crystal  space group  system  method  remark  result
orthorhombic zirconium disilicide (ZrSi$_{2}$)  Cmcm  O interstitial, lowest-energy site, O coordinated by 1 Si and 1 Zr, O from H$_{2}$O with H$_{2}$ as by-product  r2SCAN+rVV10 on rescaled r2SCAN geometries  not checked against measurements  solution energy (without zero-point energy) 0.97 eV; solution energy (with zero-point energy from r2SCAN) 0.75 eV
orthorhombic titanium disilicide (TiSi$_{2}$)  Cmcm  I trapped at a vacancy of Ti, I adjacent to 10 Si and 3 Ti, one Si_Ti antisite formed by Si vacating its own site, E$_{f}$(vacancy) included, reference states: I2 gas for I, the pure element for removed Ti  RPBE on rescaled r2SCAN geometries  not checked against measurements  solution energy (without zero-point energy) 7.93 eV; solution energy (with zero-point energy from r2SCAN) 7.96 eV
trigonal Al$_{3}$Ni$_{2}$  P$\bar{3}$m1  Be substitutional on Ni  optB86b-vdW on r2SCAN geometries  not checked against measurements  solution energy (against bulk Be and bulk Ni) 1.38 eV
tetragonal niobium trialuminide (NbAl$_{3}$)  I4/mmm  Pd substitutional on Al, lowest of the nonequivalent sites, elemental-reference or zero-vacancy-energy bounds for the rich limits, equilibrium with other compounds disregarded  RPBE on r2SCAN geometries  not checked against measurements  solution energy (Nb-rich, Pd from bulk Pd) -0.80 eV; solution energy (Al-rich, Pd from bulk Pd) -0.24 eV
cubic nickel monoaluminide (NiAl)  Pm$\bar{3}$m  Y substitutional on Al, element-rich limits at μ$_{i}$ = μ$_{i}$(pure element) or where a vacancy formation energy reaches zero, other compounds neglected  RPBE on r2SCAN geometries  not checked against measurements  solution energy (Ni-rich, Y from bulk Y) 0.62 eV; solution energy (Al-rich, Y from bulk Y) 1.66 eV
cubic cobalt disilicide (CoSi$_{2}$)  Fm$\bar{3}$m  Ga substitutional on Co  RPBE on r2SCAN geometries  not checked against measurements  solution energy (against bulk Ga and bulk Co) 2.24 eV
cubic AlIr  Pm$\bar{3}$m  vanadium substitutional on Al  RPBE on r2SCAN geometries  not checked against measurements  solution energy (against bulk V and bulk Al) 1.45 eV
CoSi  P213  I trapped at a vacancy of Si, I next to 7 Co and 6 Si, including the vacancy's formation, I taken from HI with release of H2, removed Si referred to the pure element  PBEsol on rescaled r2SCAN geometries  not checked against measurements  solution energy (without zero-point energy) 5.72 eV; solution energy (with zero-point energy from r2SCAN) 5.74 eV
hexagonal vanadium aluminium carbide (V$_{2}$AlC)  P6$_{3}$/mmc  Mo substitutional on vanadium  RPBE on r2SCAN geometries  not checked against measurements  solution energy (against bulk Mo and bulk V) 0.61 eV
interstitial Ba in p-OSG (SiCOH), CH3/Si = 2/3  -  for q = 0, averaged over cells with only the lowest-energy site of each counted  PBEsol on r2SCAN geometries  not checked against measurements; the glass is a bond-switching model  solution energy (against bulk Ba) -0.19 eV; solution energy (against a free Ba atom) -2.30 eV
cubic nickel disilicide (NiSi$_{2}$)  Fm$\bar{3}$m  Bi substitutional on Ni, element-rich limits at μ$_{i}$ = μ$_{i}$(pure element) or where a vacancy formation energy reaches zero, other compounds neglected  PBEsol on r2SCAN geometries  not checked against measurements  solution energy (Ni-rich, Bi from bulk Bi) 7.05 eV; solution energy (Si-rich, Bi from bulk Bi) 5.70 eV
OsAl  Pm-3m  Li on Os's site  PBEsol on r2SCAN geometries  not checked against measurements  solution energy (against bulk Li and bulk Os) 0.34 eV
interstitial Ir in OSG (SiCOH) (a quarter of bridging linkages CH$_{2}$)  -  for q = 0, averaged over cells with only the lowest-energy site of each counted  PBEsol on r2SCAN geometries  not checked against measurements; the glass is a bond-switching model  solution energy (against bulk Ir) 3.99 eV; solution energy (against a free Ir atom) -4.39 eV
Co interstitial in a-Ge$_{2}$As$_{3}$Se$_{5}$  -  q = +2, midgap Fermi level, mean over the most stable site in each supercell  r2SCAN+rVV10 on r2SCAN geometries  not checked against measurements; a learned potential made the glass; the guest binds to a flaw of the glass in some cells  solution energy (against bulk Co) 0.82 eV; solution energy (against a free Co atom) -4.07 eV
hexagonal zirconium boride (ZrB$_{2}$)  P6/mmm  Cl trapped at a vacancy of B, Cl coordination: 3 B + 6 Zr, incl. E$_{f}$ of the B vacancy, μ_Cl from Cl$_{2}$(g), μ_B from elemental B  PBEsol on rescaled r2SCAN geometries  not checked against measurements  solution energy (without zero-point energy) 7.33 eV; solution energy (with zero-point energy from r2SCAN) 7.35 eV
hexagonal tantalum diboride (TaB$_{2}$)  P6/mmm  F interstitial, most favorable site, F 1-fold coordinated to B, μ_F referenced to HF consumed and H$_{2}$ formed  RPBE on rescaled r2SCAN geometries  not checked against measurements; the real crystal is probably full of vacancies, unlike this ideal one  solution energy (without zero-point energy) 6.39 eV; solution energy (with zero-point energy from r2SCAN) 6.36 eV